an independent-particle absorption spectrum (r2SCAN+rVV10, shifted to HSE06's gap) gives RbAuBr4 (space group P2_1/c, monoclinic) (gap: HSE06, wavelength: 589, thickness: 500) a theoretical height of the onset of absorption above the band gap of 0.12 eV, a spread of the onset of absorption between polarisations of 0.04 eV, an absorption coefficient at 589 nm of 0.00 per μm, a limiting solar efficiency of a film 500 nm thick of 11.0 %, a refractive index at 589 nm of 2.43 and a birefringence at 589 nm of 0.368. Experiment gives RbAuBr4 (phase not stated) a refractive index of 2.16 (at 589 nm, greatest principal value). an independent-particle absorption spectrum (r2SCAN+rVV10, shifted to G0W0's gap) predicts that Y(BH4)Br2 (space group I222, orthorhombic) (gap: G0W0, wavelength: 589, thickness: 500) has a theoretical height of the onset of absorption above the band gap of 0.62 eV, a spread of the onset of absorption between polarisations of 0.52 eV, an absorption coefficient at 589 nm of 0.00 per μm, a limiting solar efficiency of a film 500 nm thick of 0.0 %, a refractive index at 589 nm of 1.79 and a birefringence at 589 nm of 0.080. an independent-particle absorption spectrum (r2SCAN, shifted to HSE06's gap) predicts that Ba3GaSnH5 (space group R3m, rhombohedral) (gap: HSE06, wavelength: 589, thickness: 500) has a theoretical height of the onset of absorption above the band gap of 0.45 eV, a spread of the onset of absorption between polarisations of 0.21 eV, an absorption coefficient at 589 nm of 15.07 per μm, a limiting solar efficiency of a film 500 nm thick of 19.7 %, a refractive index at 589 nm of 3.07 and a birefringence at 589 nm of 0.654. an independent-particle absorption spectrum (r2SCAN, shifted to G0W0's gap) predicts that BeSiO3 (space group Aem2, orthorhombic) (gap: G0W0, wavelength: 160, thickness: 500) has a theoretical height of the onset of absorption above the band gap of 1.31 eV, a refractive index at 160 nm of 1.63 and a birefringence at 160 nm of 0.009. an independent-particle absorption spectrum (r2SCAN, shifted to HSE06's gap) gives RbLaO2 (space group R-3m, rhombohedral) (gap: HSE06, wavelength: 589, thickness: 500) a theoretical height of the onset of absorption above the band gap of 0.06 eV, a refractive index at 589 nm of 1.88 and a birefringence at 589 nm of 0.088. an independent-particle absorption spectrum (r2SCAN, shifted to HSE06's gap) gives NaLuS2 (space group R-3m, rhombohedral) (gap: HSE06, wavelength: 589, thickness: 500) a theoretical height of the onset of absorption above the band gap of 1.06 eV, a spread of the onset of absorption between polarisations of 0.03 eV, an absorption coefficient at 589 nm of 0.00 per μm, a limiting solar efficiency of a film 500 nm thick of 0.0 %, a refractive index at 589 nm of 2.31 and a birefringence at 589 nm of 0.136. an independent-particle absorption spectrum (r2SCAN+rVV10, shifted to HSE06's gap) gives LiTl2AgTe2 (space group P-4m2, tetragonal) (gap: HSE06, wavelength: 589, thickness: 500) a theoretical height of the onset of absorption above the band gap of 0.85 eV, a spread of the onset of absorption between polarisations of 0.00 eV, an absorption coefficient at 589 nm of 13.37 per μm, a limiting solar efficiency of a film 500 nm thick of 11.4 %, a refractive index at 589 nm of 4.40 and a birefringence at 589 nm of 0.311. an independent-particle absorption spectrum (r2SCAN, shifted to HSE06's gap) predicts that Rb2PbMgBr6 (space group C2/m, monoclinic) (gap: HSE06, wavelength: 589, thickness: 500) has a theoretical height of the onset of absorption above the band gap of 0.02 eV, a spread of the onset of absorption between polarisations of 0.43 eV, an absorption coefficient at 589 nm of 0.00 per μm, a limiting solar efficiency of a film 500 nm thick of 0.0 %, a refractive index at 589 nm of 1.96 and a birefringence at 589 nm of 0.017.